Simulation summary

We ran DFT-r2SCAN on Hf2BTe (R-3m) and found that its colour CIELAB (L*) is 67, its colour CIELAB (a*) is 5, its colour CIELAB (b*) is -3 and its colour CIELAB (C*) is 6.

When Ag2AuSiSe4 (#121) is calculated with r²SCAN+rVV10, the colour CIELAB (L*) is 57, the colour CIELAB (a*) is -6, the colour CIELAB (b*) is 0.00 and the colour CIELAB (C*) is 6.

When Y6GeAs3S2 (#12) is calculated with DFT-r2SCAN, the colour CIELAB (L*) is 62, the colour CIELAB (a*) is 0.00, the colour CIELAB (b*) is -2 and the colour CIELAB (C*) is 2.

We ran DFT-r2SCAN on SrCa2Mg2In2 (R-3m) and found that its colour CIELAB (L*) is 80, its colour CIELAB (a*) is -2, its colour CIELAB (b*) is 4 and its colour CIELAB (C*) is 5.

When SrAgAuZn2 (#44) is calculated with DFT-r2SCAN, the colour CIELAB (L*) is 89, the colour CIELAB (a*) is 2, the colour CIELAB (b*) is 3 and the colour CIELAB (C*) is 4.

We ran DFT-r2SCAN on Mg4PdBi (#15) and found that its colour CIELAB (L*) is 83, its colour CIELAB (a*) is 1, its colour CIELAB (b*) is 0.00 and its colour CIELAB (C*) is 1.

When MgMo2Si2 (#127) is calculated with DFT-r2SCAN, the colour CIELAB (L*) is 76, the colour CIELAB (a*) is 1, the colour CIELAB (b*) is 4 and the colour CIELAB (C*) is 4.

When IrIn4S2 (#12) is calculated with r²SCAN+rVV10, the colour CIELAB (L*) is 65, the colour CIELAB (a*) is 1, the colour CIELAB (b*) is -2 and the colour CIELAB (C*) is 2.

When NdRh3B2 (P6/mmm) is calculated with DFT-r2SCAN, the colour CIELAB (L*) is 77, the colour CIELAB (a*) is 4, the colour CIELAB (b*) is 6 and the colour CIELAB (C*) is 7.

We ran DFT-r2SCAN on La4Ni3Ga (#25) and found that its colour CIELAB (L*) is 79, its colour CIELAB (a*) is 0.00, its colour CIELAB (b*) is -2 and its colour CIELAB (C*) is 2.

When La2RuAuC (#123) is calculated with DFT-r2SCAN, the colour CIELAB (L*) is 80, the colour CIELAB (a*) is -1, the colour CIELAB (b*) is 10 and the colour CIELAB (C*) is 10.

When Hf2CoAl8 (#123) is calculated with DFT-r2SCAN, the colour CIELAB (L*) is 76, the colour CIELAB (a*) is 3, the colour CIELAB (b*) is 0.00 and the colour CIELAB (C*) is 3.

When La4Pd2Ag5 (#10) is calculated with DFT-r2SCAN, the colour CIELAB (L*) is 76, the colour CIELAB (a*) is 3, the colour CIELAB (b*) is 7 and the colour CIELAB (C*) is 8.

When Nb3PtN (#63) is calculated with DFT-r2SCAN, the colour CIELAB (L*) is 82, the colour CIELAB (a*) is -2, the colour CIELAB (b*) is 4 and the colour CIELAB (C*) is 4.

When NiCuGa6 (#65) is calculated with DFT-r2SCAN, the colour CIELAB (L*) is 87, the colour CIELAB (a*) is -2, the colour CIELAB (b*) is -1 and the colour CIELAB (C*) is 2.

We ran DFT-r2SCAN on Li6Mg3Tl (#11) and found that its colour CIELAB (L*) is 91, its colour CIELAB (a*) is -2, its colour CIELAB (b*) is 1 and its colour CIELAB (C*) is 2.

When CuTe2Se2 (C2/c) is calculated with r²SCAN+rVV10, the colour CIELAB (L*) is 76, the colour CIELAB (a*) is 0.00, the colour CIELAB (b*) is -2 and the colour CIELAB (C*) is 2.

We ran DFT-r2SCAN on ordered SnAs0.2P0.8 (#71) and found that its colour CIELAB (L*) is 86, its colour CIELAB (a*) is -2, its colour CIELAB (b*) is -3 and its colour CIELAB (C*) is 3.

When Sr3PdP4 (Immm) is calculated with DFT-r2SCAN, the colour CIELAB (L*) is 62, the colour CIELAB (a*) is 1, the colour CIELAB (b*) is 3 and the colour CIELAB (C*) is 3.

We ran DFT-r2SCAN on Mg5Pt2AgIn2 (#127) and found that its colour CIELAB (L*) is 91, its colour CIELAB (a*) is 0.00, its colour CIELAB (b*) is 4 and its colour CIELAB (C*) is 4.

We ran DFT-r2SCAN on SrCu4Ga4 (#87) and found that its colour CIELAB (L*) is 84, its colour CIELAB (a*) is -2, its colour CIELAB (b*) is 1 and its colour CIELAB (C*) is 2.

We ran DFT-r2SCAN on La7Ni16 (#121) and found that its colour CIELAB (L*) is 78, its colour CIELAB (a*) is 1, its colour CIELAB (b*) is 0.00 and its colour CIELAB (C*) is 1.

We ran DFT-r2SCAN on NbRh4Ga3 (#51) and found that its colour CIELAB (L*) is 74, its colour CIELAB (a*) is 1, its colour CIELAB (b*) is 0.00 and its colour CIELAB (C*) is 1.

We ran r²SCAN+U on CuCr2PuO8 (#65) and found that its colour CIELAB (L*) is 59, its colour CIELAB (a*) is -3, its colour CIELAB (b*) is 0.00 and its colour CIELAB (C*) is 3.